Computed values

Within r²SCAN+D3(BJ), a Ga-on-Hg substitution (5-fold site) in mercury(II) tellurite in P-1 (1 in 8) (remark: doubtful: it includes the strain energy of another functional's geometry) is found to have a substitutional energy of -2.07 eV.
A Si-on-Ge substitution (site 3 of 3) in ZrCo6Ge6 in Immm (1 in 12) was studied in MACE-MPA-0 (machine-learned potential), where its substitutional energy equals -0.56 eV.
Within HSE, a Ca-on-Y substitution in Mg4LaY in F-43m (1 in 8) is found to have a substitutional energy of -0.04 eV.
Within PET-OMat-S (machine-learned potential), Co substituting for Zn (site 2 of 3) in Sr2AuZn4Sn3 in C222 (1 in 12) is found to have a substitutional energy of 0.59 eV.
Within HSE, a vanadium-on-Sr substitution in tetragonal strontium titanate (1 in 8) (remark: doubtful: it includes the strain energy of another functional's geometry) is found to have a substitutional energy of 4.05 eV.
In substituting for Sn in BaSnO3 in Imma (1 in 6) was studied in rev-vdW-DF2 (remark: doubtful: it includes the strain energy of another functional's geometry), where its substitutional energy equals 1.63 eV.
Within GGA-PBEsol, a vanadium-on-Ti substitution (site 4 of 4) in ordered Hf0.125Ti0.875N in C2/m (1 in 21) is found to have a substitutional energy of 1.53 eV.
Ag substituting for Ir (12-fold site) in Y2HfIr3 in P4/mmm (1 in 27) was studied in OFR2 (remark: doubtful: it includes the strain energy of another functional's geometry), where its substitutional energy equals 1.11 eV.
A Ti-on-vanadium substitution in L12 VRh3 (1 in 8) was studied in N12 (remark: doubtful: it includes the strain energy of another functional's geometry), where its substitutional energy equals -1.10 eV.
A Zn-on-In substitution (site 1 of 4) in In4NPAs2 in Pm (1 in 16) was studied in GGA-PBEsol, where its substitutional energy equals 0.23 eV.
A Hf-on-Ba substitution (14-fold site) in Ba5Ga5Sn in P-6m2 (1 in 15) was studied in PET-OMAD-S (machine-learned potential), where its substitutional energy equals 1.72 eV.
Within r²SCAN, Ba substituting for La in LaSbO4 in C2/c (1 in 8) is found to have a substitutional energy of 4.71 eV.
A Ge-on-Mg substitution in magnesium metasilicate post-perovskite in Cmcm (1 in 6) was studied in r²SCAN+rVV10, where its substitutional energy equals 5.57 eV.
Within DFT-LDA, P substituting for O (5-fold site) in BaAl2O4 in P6322 (1 in 24) (remark: doubtful: it includes the strain energy of another functional's geometry) is found to have a substitutional energy of 8.05 eV.
Within N12, a Ni-on-Co substitution (next to 8 Si) in MoCo3Si5 in I-4m2 (1 in 12) is found to have a substitutional energy of 0.19 eV.
Within r²SCAN, a substitutional Ge dopant in silver (1 in 27) (remark: doubtful) is found to have a substitutional energy of 0.39 eV.
Within r²SCAN+rVV10, Pb substituting for Ge in Ag2GeSeTe2 in Cm (1 in 6) is found to have a substitutional energy of 0.06 eV.
A S-on-O substitution (site 3 of 3) in double perovskite lanthanum zinc titanate (1 in 24) was studied in r²SCAN+rVV10, where its substitutional energy equals 3.83 eV.
Within GGA-PBEsol, a Mg-on-Al substitution (site 3 of 3) in InAl3PAs3 in Pmm2 (1 in 12) is found to have a substitutional energy of 0.80 eV.
Within GGA-PBEsol, a C-on-O substitution (next to 2 Ta) in Sr2TaNb4O9 in P4/mmm (1 in 18) is found to have a substitutional energy of 5.45 eV.
Within GGA-PBEsol, Zr substituting for Ta in TaNbW4 in P-3m1 (1 in 6) is found to have a substitutional energy of 0.65 eV.
Within r²SCAN, an Al-on-Mg substitution in MgPd2Ga in Fm-3m (1 in 8) is found to have a substitutional energy of -0.17 eV.
A vanadium-on-Ti substitution (6-fold site) in Ti2Ni in Fd-3m (1 in 16) was studied in rVV10 (remark: doubtful: it includes the strain energy of another functional's geometry), where its substitutional energy equals 0.26 eV.
A Br-on-S substitution (site 1 of 7) in Mo2V2S7Se in P1 (1 in 14) was studied in rVV10, where its substitutional energy equals -0.14 eV.